Relaxed structures from a DFT study of Ti in place of Hf at the 180° domain wall on (010) in polar orthorhombic (Pca21) Hf0.5Zr0.5O2

They can include metastable forms and reference structures, such as a clean host or a free molecule. Learned potentials proposed many of the starting structures, and made any amorphous part.

The defect with the wall at one place (Hf35O144TiZr36), relaxed in r2SCAN+rVV10:
216
Lattice="5.0629 5.2509 0 -5.0629 5.2509 0 -0.0001 0.0004 45.5355" pbc="T T T"
O -1.25 4.11 0.007
O 3.812 4.11 0.007
O -3.807 6.324 0.008
O 1.255 6.324 0.008
Hf 0.047 2.565 1.197
Zr -2.441 5.354 1.223
Zr 2.623 5.354 1.223
Hf 0.047 7.816 1.197
O 1.771 1.964 2.232
O 1.772 7.215 2.232
O -0.756 0.824 2.272
O -0.756 6.074 2.272
O -0.829 3.48 2.787
O -3.363 4.556 2.837
O 1.7 4.556 2.837
O -0.829 8.731 2.787
Zr -2.544 2.808 3.876
Zr 2.519 2.808 3.875
Hf -0.015 5.146 3.895
Hf -0.015 10.397 3.895
O -1.255 1.474 4.898
O -3.801 6.486 4.896
O 1.261 6.486 4.896
O -1.255 6.724 4.898
O 1.263 3.868 5.247
O -1.252 4.09 5.246
O 3.811 4.09 5.246
O 1.263 9.119 5.247
Hf -0.002 2.51 6.25
Zr -2.531 5.446 6.257
Zr 2.532 5.446 6.257
Hf -0.002 7.761 6.251
O 1.801 1.983 7.247
O 1.801 7.234 7.247
O -0.72 0.774 7.274
O -0.72 6.025 7.274
O -0.719 3.398 7.929
O -0.719 8.649 7.929
O -3.261 4.61 7.956
O 1.802 4.61 7.956
Zr -2.533 2.821 8.94
Zr 2.53 2.821 8.94
Hf -0.003 5.136 8.947
Hf -0.003 10.387 8.947
O -1.257 1.465 9.957
O -3.805 6.494 9.956
O 1.257 6.494 9.956
O -1.257 6.716 9.957
O 1.26 3.86 10.306
O -1.256 4.102 10.304
O 3.807 4.102 10.304
O 1.261 9.111 10.306
Hf -0.02 2.523 11.303
Zr -2.549 5.434 11.322
Zr 2.514 5.434 11.322
Hf -0.02 7.774 11.303
O 1.689 1.929 12.369
O -0.841 6.113 12.419
O 4.222 6.113 12.419
O 1.689 7.179 12.369
O -0.763 3.452 12.929
O -0.763 8.703 12.929
O -3.298 4.591 12.97
O 1.765 4.591 12.97
Zr -2.447 2.732 13.974
Zr 2.616 2.732 13.974
Hf 0.042 5.194 14
Hf 0.042 10.445 14.001
O -1.267 1.488 15.2
O 1.251 3.701 15.195
O -1.264 4.19 15.232
O 3.799 4.19 15.233
O -3.821 6.404 15.233
O 1.242 6.404 15.233
O -1.267 6.739 15.201
O 1.251 8.953 15.195
Hf -0.058 2.7 16.423
Zr -2.631 5.16 16.448
Zr 2.431 5.16 16.448
Hf -0.059 7.952 16.423
O -1.785 3.3 17.456
O 0.742 4.445 17.495
O -1.785 8.551 17.457
O 0.743 9.695 17.497
O 0.813 1.787 18.016
O 0.812 7.038 18.016
O -1.717 5.959 18.065
O 3.346 5.96 18.064
Hf 0 0.121 19.121
Hf 0 5.37 19.121
Zr -2.534 7.708 19.102
Zr 2.528 7.71 19.102
O 1.238 3.794 20.12
O -1.279 4.03 20.12
O 3.785 4.031 20.121
O 1.237 9.046 20.126
O -1.28 1.397 20.473
O -3.828 6.429 20.476
O 1.235 6.431 20.474
O -1.279 6.647 20.475
Hf -0.019 2.759 21.476
Zr -2.549 5.069 21.484
Zr 2.511 5.071 21.48
Hf -0.019 8.01 21.475
O -1.832 3.277 22.466
O 0.687 4.504 22.484
O -1.832 8.531 22.465
O 0.697 9.745 22.505
O 0.695 1.874 23.161
O -1.829 5.906 23.186
O 3.235 5.911 23.183
O 0.69 7.128 23.164
Hf -0.018 0.142 24.175
Hf -0.009 5.384 24.173
Zr -2.544 7.692 24.166
Zr 2.507 7.694 24.171
O 1.234 3.811 25.149
O -1.285 4.014 25.152
O 3.783 4.015 25.152
O 1.226 9.066 25.211
O -1.28 1.387 25.531
O -3.827 6.435 25.548
O 1.24 6.431 25.534
O -1.272 6.63 25.538
Hf -0.017 2.757 26.518
Zr -2.543 5.068 26.53
Zr 2.524 5.063 26.531
Hf -0.028 8.004 26.538
O -1.849 3.271 27.483
O 0.701 4.482 27.528
O -1.87 8.491 27.463
O 0.633 9.783 27.636
O 0.652 1.842 28.212
O -1.792 5.897 28.204
O 3.313 5.87 28.23
O 0.735 7.108 28.177
Ti -0.019 0.165 29.154
Hf 0.014 5.387 29.209
Zr -2.545 7.664 29.185
Zr 2.559 7.678 29.211
O 3.875 4.046 30.109
O 1.29 3.797 30.173
O -1.233 4 30.161
O 1.296 9.036 30.182
O -3.842 6.372 30.483
O -1.244 1.369 30.553
O 1.268 6.425 30.554
O -1.268 6.637 30.552
Hf 0.017 2.75 31.523
Zr -2.542 5.049 31.517
Zr 2.583 5.055 31.514
Hf 0.025 8.024 31.507
O -1.801 3.264 32.501
O 0.723 4.494 32.528
O -1.806 8.521 32.478
O 0.715 9.743 32.543
O 0.733 1.86 33.193
O -1.812 5.888 33.234
O 3.263 5.893 33.238
O 0.71 7.129 33.209
Hf 0.02 0.133 34.226
Hf 0.018 5.381 34.203
Zr -2.506 7.678 34.202
Zr 2.544 7.68 34.209
O 1.274 3.808 35.194
O -1.243 3.997 35.195
O 3.82 3.995 35.191
O 1.273 9.063 35.203
O -1.245 1.373 35.586
O -3.79 6.441 35.581
O 1.27 6.434 35.581
O -1.246 6.625 35.584
Hf 0.02 2.759 36.558
Zr -2.511 5.057 36.566
Zr 2.548 5.055 36.565
Hf 0.019 8.005 36.56
O -1.799 3.272 37.551
O 0.721 4.493 37.577
O -1.8 8.522 37.55
O 0.72 9.745 37.577
O 0.711 1.871 38.25
O -1.809 5.895 38.277
O 3.251 5.894 38.276
O 0.711 7.121 38.251
Hf 0.005 0.127 39.257
Hf 0.006 5.377 39.259
Zr -2.528 7.687 39.252
Zr 2.536 7.687 39.252
O 1.26 3.798 40.265
O -1.255 4.014 40.264
O 3.808 4.014 40.264
O 1.26 9.049 40.265
O -1.258 1.398 40.619
O -3.805 6.413 40.617
O 1.258 6.413 40.617
O -1.258 6.648 40.62
Hf 0.02 2.739 41.612
Zr -2.513 5.077 41.632
Zr 2.55 5.076 41.632
Hf 0.02 7.991 41.612
O -1.693 3.331 42.677
O -4.226 4.402 42.727
O 0.837 4.402 42.727
O -1.693 8.582 42.677
O 0.756 1.81 43.241
O 0.756 7.061 43.241
O -1.772 5.92 43.281
O 3.291 5.921 43.281
Hf -0.047 0.069 44.31
Zr 2.44 2.531 44.283
Hf -0.047 5.32 44.31
Zr 2.44 7.782 44.283
O -1.259 1.562 45.505
O 1.258 3.775 45.508
O -1.259 6.813 45.505
O 1.258 9.026 45.508

The defect with the wall at one place (Hf35O144TiZr36), relaxed in r2SCAN+rVV10:
216
Lattice="5.0629 5.2509 0 -5.0629 5.2509 0 -0.0001 0.0004 45.5355" pbc="T T T"
O 1.217 3.762 0
O -1.291 4.097 0.032
O 3.772 4.098 0.033
O -3.848 6.311 0.033
O 1.215 6.311 0.032
O 1.217 9.013 0
Hf 0.01 2.55 1.224
Zr -2.479 5.342 1.248
Zr 2.583 5.342 1.248
Hf 0.009 7.801 1.223
O 1.736 1.951 2.257
O -0.791 6.057 2.295
O 4.271 6.058 2.297
O 1.736 7.202 2.256
O -0.862 3.464 2.815
O -0.863 8.716 2.815
O -3.396 4.541 2.863
O 1.667 4.542 2.864
Zr -2.577 2.792 3.902
Zr 2.485 2.793 3.903
Hf -0.049 5.131 3.921
Hf -0.049 10.381 3.921
O -1.286 1.456 4.925
O -3.834 6.471 4.921
O 1.23 6.472 4.919
O -1.287 6.708 4.92
O 1.23 3.855 5.275
O -1.284 4.071 5.273
O 3.779 4.073 5.276
O 1.231 9.105 5.272
Hf -0.03 2.492 6.275
Zr -2.56 5.431 6.28
Zr 2.501 5.433 6.284
Hf -0.03 7.743 6.276
O 1.784 1.97 7.264
O -0.736 5.998 7.283
O 4.317 6.008 7.305
O 1.784 7.225 7.266
O -0.738 3.373 7.963
O -3.283 4.591 7.982
O 1.78 4.595 7.985
O -0.744 8.628 7.959
Zr -2.555 2.807 8.971
Zr 2.496 2.809 8.965
Hf -0.038 5.117 8.973
Hf -0.03 10.36 8.975
O -1.282 6.691 9.948
O -1.274 1.436 10.011
O -3.831 6.486 9.951
O 1.238 6.487 9.951
O 1.224 3.871 10.338
O -1.288 4.07 10.334
O 3.779 4.066 10.347
O 1.232 9.114 10.33
Hf -0.019 2.497 11.338
Zr -2.571 5.438 11.331
Zr 2.496 5.433 11.33
Hf -0.031 7.743 11.318
O 1.825 2.011 12.262
O -0.748 6.018 12.327
O 1.802 7.23 12.282
O -0.679 0.717 12.436
O -0.782 3.392 12.977
O -3.359 4.631 13.03
O 1.745 4.604 13.003
O -0.699 8.659 13.01
Zr -2.604 2.822 14.011
Zr 2.5 2.836 13.984
Hf -0.06 5.113 14.008
Ti -0.026 10.336 13.954
O 1.142 1.203 14.908
O -1.342 1.464 14.982
O 1.187 6.5 14.961
O -1.336 6.702 14.972
O 3.797 4.128 15.282
O 1.223 3.863 15.351
O -1.312 4.075 15.354
O 1.199 9.131 15.353
Hf -0.07 2.477 16.307
Zr -2.628 5.446 16.314
Zr 2.497 5.451 16.317
Hf -0.062 7.75 16.323
O 1.761 1.98 17.277
O -0.768 6.007 17.328
O 4.304 6.008 17.343
O 1.756 7.237 17.301
O -0.754 3.372 18.009
O -3.307 4.608 18.038
O 1.767 4.613 18.034
O -0.778 8.641 17.993
Zr -2.588 2.82 19.009
Zr 2.462 2.822 19.002
Hf -0.063 5.119 19.003
Hf -0.064 10.367 19.026
O 1.199 1.254 19.991
O -1.317 1.437 20.003
O 1.199 6.503 19.995
O -1.318 6.693 19.995
O 1.202 3.875 20.384
O -1.314 4.066 20.381
O 3.746 4.059 20.381
O 1.201 9.127 20.386
Hf -0.062 2.494 21.361
Zr -2.591 5.445 21.365
Zr 2.467 5.443 21.367
Hf -0.064 7.74 21.359
O 1.755 1.978 22.351
O -0.766 6.006 22.378
O 4.298 6.006 22.378
O 1.755 7.228 22.352
O -0.755 3.378 23.051
O -3.296 4.606 23.076
O 1.765 4.605 23.077
O -0.755 8.629 23.05
Zr -2.58 2.812 24.052
Zr 2.484 2.812 24.052
Hf -0.05 5.122 24.06
Hf -0.049 10.373 24.058
O -1.304 1.451 25.066
O -3.852 6.485 25.065
O 1.21 6.485 25.066
O -1.304 6.702 25.066
O 1.214 3.851 25.42
O -1.302 4.087 25.418
O 3.761 4.087 25.417
O 1.214 9.101 25.42
Hf -0.065 2.509 26.413
Zr -2.595 5.423 26.432
Zr 2.469 5.423 26.432
Hf -0.065 7.76 26.413
O 1.647 1.917 27.479
O -0.883 6.098 27.529
O 4.18 6.098 27.529
O 1.647 7.168 27.479
O -0.801 3.438 28.042
O -0.801 8.689 28.042
O -3.336 4.579 28.082
O 1.727 4.579 28.082
Zr -2.485 2.718 29.084
Zr 2.577 2.718 29.084
Hf 0.002 5.18 29.11
Hf 0.002 10.431 29.111
O -1.304 1.474 30.31
O 1.214 3.687 30.306
O -1.301 4.176 30.344
O 3.762 4.176 30.344
O -3.858 6.389 30.343
O 1.205 6.389 30.343
O -1.304 6.725 30.31
O 1.214 8.938 30.305
Hf -0.094 2.684 31.533
Hf -0.094 7.935 31.533
Zr -2.668 5.146 31.559
Zr 2.395 5.146 31.559
O -1.818 3.285 32.568
O 0.71 4.426 32.608
O -1.818 8.536 32.568
O 0.71 9.677 32.608
O 0.782 1.769 33.124
O 0.782 7.02 33.124
O -1.747 5.944 33.173
O 3.316 5.944 33.173
Hf -0.032 0.103 34.231
Hf -0.032 5.354 34.231
Zr -2.566 7.693 34.212
Zr 2.497 7.693 34.212
O 1.208 3.776 35.234
O -1.309 4.014 35.232
O 3.754 4.014 35.232
O 1.208 9.027 35.234
O -1.31 1.382 35.584
O -3.858 6.411 35.583
O 1.205 6.41 35.583
O -1.31 6.633 35.584
Hf -0.046 2.74 36.587
Zr -2.579 5.055 36.593
Zr 2.484 5.055 36.593
Hf -0.046 7.991 36.587
O -1.849 3.267 37.583
O 0.672 4.476 37.61
O -1.849 8.518 37.583
O 0.672 9.727 37.61
O 0.671 1.852 38.265
O -1.85 5.891 38.292
O 3.213 5.891 38.292
O 0.671 7.103 38.265
Hf -0.045 0.114 39.283
Hf -0.045 5.365 39.283
Zr -2.579 7.68 39.276
Zr 2.485 7.68 39.276
O 1.209 3.785 40.293
O -1.306 4.007 40.292
O 3.757 4.007 40.292
O 1.209 9.036 40.293
O -1.309 1.39 40.642
O -3.855 6.4 40.64
O 1.208 6.4 40.64
O -1.309 6.641 40.642
Hf -0.029 2.727 41.639
Hf -0.029 7.978 41.639
Zr -2.562 5.067 41.658
Zr 2.5 5.067 41.658
O -1.738 3.322 42.704
O -1.738 8.573 42.704
O 0.792 4.389 42.755
O 0.792 9.64 42.754
O 0.715 1.798 43.265
O -1.813 5.911 43.305
O 3.25 5.911 43.305
O 0.715 7.049 43.264
Zr 2.398 2.519 44.31
Hf -0.09 5.308 44.336
Hf 4.973 5.308 44.336
Zr 2.398 7.77 44.31
O -1.299 1.549 45.53
O -1.3 6.801 45.53

The defect with the wall at one place (Hf35O144TiZr36), relaxed in r2SCAN+rVV10:
216
Lattice="5.0629 5.2509 0 -5.0629 5.2509 0 -0.0001 0.0004 45.5355" pbc="T T T"
O -1.258 4.112 0.013
O 3.805 4.112 0.012
O -3.814 6.326 0.013
O 1.249 6.326 0.014
Hf 0.041 2.567 1.204
Zr -2.447 5.356 1.23
Zr 2.615 5.356 1.23
Hf 0.041 7.818 1.204
O 1.764 1.965 2.238
O 1.764 7.216 2.238
O -0.763 0.825 2.278
O -0.763 6.076 2.278
O -0.837 3.482 2.792
O -3.371 4.557 2.842
O 1.692 4.557 2.842
O -0.837 8.733 2.792
Zr -2.551 2.809 3.882
Zr 2.512 2.809 3.882
Hf -0.022 5.148 3.901
Hf -0.022 10.399 3.901
O -1.262 1.475 4.904
O -3.808 6.487 4.902
O 1.255 6.487 4.902
O -1.262 6.726 4.905
O 1.256 3.869 5.253
O -1.259 4.091 5.253
O 3.804 4.091 5.253
O 1.256 9.12 5.253
Hf -0.009 2.511 6.257
Zr -2.538 5.447 6.264
Zr 2.525 5.447 6.264
Hf -0.008 7.762 6.257
O -0.727 0.774 7.28
O 1.795 1.984 7.253
O -0.727 6.026 7.28
O 1.795 7.235 7.253
O -0.726 3.399 7.935
O -0.726 8.65 7.936
O -3.268 4.61 7.962
O 1.795 4.61 7.962
Zr -2.54 2.822 8.947
Zr 2.524 2.822 8.947
Hf -0.01 5.136 8.954
Hf -0.01 10.387 8.954
O -1.264 1.466 9.962
O -3.812 6.495 9.963
O 1.251 6.495 9.962
O -1.264 6.717 9.964
O 1.254 3.861 10.313
O -1.263 4.102 10.31
O 3.8 4.102 10.311
O 1.254 9.112 10.313
Hf -0.027 2.523 11.31
Zr -2.556 5.434 11.329
Zr 2.508 5.435 11.328
Hf -0.026 7.774 11.31
O 1.683 1.928 12.376
O -0.847 6.112 12.425
O 4.218 6.11 12.422
O 1.684 7.181 12.374
O -0.77 3.452 12.935
O -0.768 8.703 12.937
O -3.304 4.591 12.978
O 1.759 4.591 12.975
Zr -2.456 2.734 13.982
Zr 2.611 2.732 13.98
Hf 0.035 5.191 14.006
Hf 0.036 10.446 14.007
O -1.271 1.49 15.202
O 1.245 3.7 15.199
O -1.27 4.19 15.24
O 3.795 4.192 15.241
O -3.827 6.401 15.243
O 1.237 6.405 15.235
O -1.272 6.74 15.206
O 1.243 8.954 15.207
Hf -0.063 2.698 16.43
Hf -0.065 7.948 16.43
Zr -2.635 5.159 16.459
Zr 2.426 5.164 16.453
O -1.782 3.303 17.468
O 0.744 4.441 17.497
O -1.783 8.559 17.467
O 0.757 9.679 17.527
O 0.818 1.78 18.016
O 0.814 7.033 18.016
O -1.712 5.968 18.062
O 3.35 5.971 18.059
Hf -0.011 0.122 19.127
Hf -0.001 5.363 19.123
Zr -2.537 7.712 19.105
Zr 2.513 7.716 19.11
O 1.226 3.783 20.119
O -1.293 4.04 20.122
O 3.775 4.04 20.122
O 1.221 9.04 20.185
O -1.286 1.405 20.464
O -3.834 6.418 20.484
O 1.234 6.415 20.467
O -1.278 6.647 20.472
Hf -0.024 2.749 21.481
Zr -2.551 5.074 21.491
Zr 2.516 5.071 21.493
Hf -0.037 7.995 21.499
O -1.843 3.276 22.449
O -1.865 8.497 22.428
O 0.707 4.478 22.492
O 0.64 9.778 22.602
O 0.752 7.1 23.125
O 0.67 1.835 23.161
O -1.776 5.906 23.152
O 3.328 5.878 23.179
Ti -0.014 0.16 24.113
Zr -2.543 7.667 24.142
Hf 0.017 5.386 24.167
Zr 2.562 7.679 24.17
O 1.292 3.798 25.133
O -1.231 4.003 25.121
O 3.877 4.05 25.068
O 1.298 9.036 25.142
O -3.84 6.373 25.44
O -1.242 1.371 25.51
O 1.269 6.426 25.511
O -1.266 6.639 25.508
Hf 0.018 2.751 26.483
Zr -2.54 5.051 26.476
Zr 2.584 5.057 26.474
Hf 0.026 8.025 26.467
O -1.805 8.523 27.436
O -1.8 3.265 27.46
O 0.724 4.496 27.486
O 0.715 9.745 27.502
O 0.735 1.861 28.152
O -1.809 5.89 28.193
O 3.265 5.894 28.198
O 0.713 7.13 28.168
Hf 0.023 0.135 29.186
Hf 0.021 5.383 29.163
Zr -2.504 7.68 29.162
Zr 2.547 7.681 29.169
O 3.822 3.995 30.148
O 1.277 3.811 30.152
O -1.241 3.997 30.151
O 1.276 9.067 30.16
O -1.242 1.372 30.547
O -3.787 6.445 30.541
O 1.273 6.439 30.541
O -1.244 6.623 30.544
Hf 0.021 2.763 31.517
Zr -2.51 5.056 31.524
Zr 2.549 5.054 31.523
Hf 0.019 8.009 31.519
O -1.809 3.267 32.502
O 0.711 4.503 32.527
O -1.81 8.517 32.5
O 0.71 9.754 32.527
O 0.708 1.878 33.215
O -1.812 5.891 33.242
O 3.248 5.89 33.241
O 0.708 7.128 33.215
Hf 0.014 0.135 34.219
Hf 0.015 5.386 34.221
Zr -2.518 7.683 34.213
Zr 2.546 7.683 34.213
O 1.268 3.816 35.201
O -1.248 3.999 35.2
O 3.815 3.999 35.199
O 1.268 9.066 35.201
O -1.25 1.375 35.589
O -3.797 6.44 35.588
O 1.266 6.44 35.589
O -1.25 6.625 35.59
Hf 0.014 2.76 36.564
Zr -2.519 5.059 36.572
Zr 2.545 5.059 36.572
Hf 0.014 8.011 36.564
O -1.806 3.272 37.555
O 0.715 4.495 37.582
O -1.806 8.523 37.555
O 0.715 9.746 37.582
O 0.705 1.873 38.256
O -1.816 5.896 38.282
O 3.247 5.896 38.282
O 0.704 7.124 38.256
Hf -0.001 0.129 39.264
Hf -0.001 5.38 39.264
Zr -2.534 7.69 39.258
Zr 2.529 7.69 39.258
O 1.253 3.8 40.271
O -1.262 4.016 40.27
O 3.801 4.016 40.27
O 1.253 9.051 40.271
O -1.265 1.4 40.625
O -3.811 6.415 40.623
O 1.252 6.415 40.623
O -1.265 6.651 40.625
Hf 0.013 2.742 41.618
Zr -2.52 5.079 41.638
Zr 2.543 5.078 41.638
Hf 0.013 7.993 41.618
O -1.7 3.333 42.682
O -4.234 4.405 42.732
O 0.829 4.405 42.732
O -1.7 8.584 42.682
O 0.749 1.813 43.247
O 0.749 7.064 43.247
O -1.779 5.923 43.287
O 3.284 5.923 43.287
Hf -0.054 0.071 44.316
Zr 2.433 2.533 44.29
Hf -0.054 5.322 44.316
Zr 2.433 7.784 44.29
O -1.266 1.564 45.51
O 1.25 3.777 45.514
O -1.266 6.814 45.511
O 1.25 9.028 45.514

The defect with the wall at one place (Hf35O144TiZr36), relaxed in r2SCAN+rVV10:
216
Lattice="5.0629 5.2509 0 -5.0629 5.2509 0 -0.0001 0.0004 45.5355" pbc="T T T"
O -1.259 4.111 0.012
O 3.804 4.111 0.012
O -3.812 6.325 0.013
O 1.251 6.325 0.013
Hf 0.041 2.565 1.205
Zr -2.447 5.354 1.231
Zr 2.615 5.354 1.231
Hf 0.041 7.816 1.205
O 1.766 1.964 2.237
O 1.766 7.215 2.237
O -0.761 0.821 2.277
O -0.762 6.072 2.277
O -0.838 3.479 2.794
O -3.372 4.555 2.844
O 1.691 4.555 2.844
O -0.838 8.73 2.794
Zr -2.554 2.807 3.885
Zr 2.509 2.807 3.885
Hf -0.025 5.144 3.903
Hf -0.025 10.395 3.903
O -1.264 1.47 4.903
O -3.811 6.486 4.9
O 1.252 6.486 4.9
O -1.264 6.721 4.903
O 1.252 3.868 5.256
O -1.263 4.085 5.255
O 3.8 4.085 5.255
O 1.252 9.119 5.256
Hf -0.011 2.505 6.258
Zr -2.541 5.445 6.265
Zr 2.522 5.446 6.265
Hf -0.011 7.756 6.258
O 1.803 1.987 7.244
O 1.803 7.238 7.244
O -0.717 0.762 7.271
O -0.718 6.013 7.271
O -0.726 3.389 7.942
O -0.726 8.64 7.942
O -3.267 4.612 7.969
O 1.796 4.612 7.969
Zr -2.554 2.825 8.95
Zr 2.509 2.825 8.95
Hf -0.023 5.125 8.958
Hf -0.023 10.376 8.958
O -1.277 1.445 9.94
O -3.823 6.507 9.939
O 1.239 6.507 9.939
O -1.277 6.696 9.94
O 1.24 3.881 10.325
O -1.276 4.071 10.323
O 3.787 4.071 10.324
O 1.24 9.133 10.325
Hf -0.026 2.499 11.304
Zr -2.556 5.449 11.311
Zr 2.507 5.449 11.312
Hf -0.026 7.75 11.304
O -0.729 0.762 12.32
O 1.791 1.985 12.294
O -0.73 6.014 12.32
O 1.792 7.237 12.293
O -0.726 3.386 12.992
O -3.267 4.613 13.02
O 1.797 4.613 13.019
O -0.723 8.635 12.994
Zr -2.551 2.821 13.996
Zr 2.512 2.818 13.998
Hf -0.022 5.127 14.004
Hf -0.02 10.38 14.005
O -1.276 1.458 15.003
O -3.823 6.491 15.009
O 1.237 6.496 15.004
O -1.278 6.705 15.008
O 1.239 3.858 15.36
O -1.277 4.093 15.362
O 3.787 4.09 15.362
O 1.241 9.111 15.368
Hf -0.041 2.517 16.36
Zr -2.57 5.427 16.381
Zr 2.495 5.434 16.37
Hf -0.037 7.765 16.357
O 1.679 1.923 17.419
O 1.687 7.181 17.415
O -0.847 6.094 17.457
O 4.222 6.088 17.451
O -0.784 3.432 17.991
O -3.312 4.584 18.045
O 1.751 4.58 18.013
O -0.766 8.687 17.994
Zr -2.49 2.741 19.046
Zr 2.592 2.742 19.025
Hf 0.022 5.182 19.049
Hf 0.016 10.447 19.052
O -1.274 1.499 20.233
O 1.225 3.706 20.244
O 1.24 6.402 20.248
O -1.274 6.743 20.235
O -1.299 4.206 20.285
O 3.774 4.205 20.282
O -3.829 6.401 20.274
O 1.218 8.964 20.311
Hf -0.07 2.686 21.473
Zr -2.656 5.177 21.513
Zr 2.421 5.177 21.515
Hf -0.097 7.919 21.483
O -1.782 3.314 22.499
O -1.809 8.546 22.467
O 0.77 4.403 22.556
O 0.711 9.702 22.673
O 0.857 1.727 23.008
O -1.617 5.996 23.033
O 0.923 6.985 22.98
O 3.479 5.947 23.088
Ti 0.007 0.125 24.101
Hf 0.03 5.368 24.15
Zr -2.536 7.691 24.109
Zr 2.572 7.697 24.149
O 1.294 3.769 25.15
O -1.232 4.038 25.131
O 3.883 4.086 25.072
O 1.303 9.001 25.166
O -3.849 6.351 25.392
O -1.252 1.398 25.493
O 1.26 6.408 25.476
O -1.274 6.661 25.474
Hf 0.01 2.753 26.485
Zr -2.549 5.064 26.475
Zr 2.581 5.07 26.473
Hf 0.019 8.016 26.471
O -1.794 8.536 27.44
O -1.787 3.283 27.471
O 0.737 4.497 27.493
O 0.723 9.744 27.506
O 0.757 1.854 28.134
O -1.79 5.906 28.177
O 3.281 5.909 28.186
O 0.733 7.126 28.155
Hf 0.026 0.137 29.183
Hf 0.025 5.385 29.161
Zr -2.5 7.688 29.158
Zr 2.552 7.689 29.168
O 3.823 4.003 30.147
O 1.277 3.811 30.152
O -1.24 4.006 30.153
O 1.276 9.068 30.16
O -1.24 1.379 30.543
O -3.785 6.448 30.534
O 1.274 6.441 30.537
O -1.242 6.632 30.539
Hf 0.022 2.767 31.518
Zr -2.51 5.063 31.524
Zr 2.55 5.06 31.523
Hf 0.02 8.013 31.519
O -1.807 3.272 32.502
O 0.714 4.507 32.527
O -1.807 8.522 32.5
O 0.712 9.759 32.526
O 0.712 1.88 33.212
O -1.808 5.897 33.239
O 3.252 5.896 33.238
O 0.711 7.131 33.213
Hf 0.016 0.139 34.219
Hf 0.017 5.39 34.221
Zr -2.516 7.687 34.213
Zr 2.548 7.687 34.212
O 1.269 3.818 35.201
O -1.247 4.003 35.2
O 3.816 4.003 35.199
O 1.269 9.069 35.2
O -1.248 1.378 35.588
O -3.795 6.443 35.587
O 1.268 6.443 35.587
O -1.248 6.629 35.589
Hf 0.015 2.763 36.565
Zr -2.518 5.062 36.572
Zr 2.546 5.062 36.572
Hf 0.015 8.014 36.565
O -1.805 3.275 37.555
O 0.717 4.498 37.582
O -1.805 8.526 37.555
O 0.717 9.749 37.582
O 0.706 1.875 38.255
O -1.815 5.899 38.281
O 3.248 5.899 38.281
O 0.706 7.126 38.255
Hf 0 0.131 39.265
Hf 0 5.382 39.265
Zr -2.533 7.692 39.258
Zr 2.53 7.692 39.258
O 1.253 3.802 40.271
O -1.261 4.018 40.27
O 3.802 4.018 40.27
O 1.254 9.053 40.271
O -1.263 1.401 40.625
O -3.81 6.417 40.622
O 1.253 6.417 40.622
O -1.263 6.652 40.625
Hf 0.014 2.743 41.62
Zr -2.519 5.08 41.639
Zr 2.543 5.08 41.639
Hf 0.014 7.994 41.62
O -1.7 3.333 42.682
O -4.233 4.406 42.733
O 0.83 4.406 42.733
O -1.7 8.584 42.682
O 0.75 1.813 43.247
O 0.75 7.064 43.247
O -1.778 5.923 43.287
O 3.285 5.923 43.287
Hf -0.054 0.07 44.318
Zr 2.435 2.533 44.291
Hf -0.054 5.321 44.318
Zr 2.435 7.784 44.291
O -1.265 1.562 45.511
O 1.249 3.776 45.514
O -1.265 6.813 45.511
O 1.249 9.027 45.514
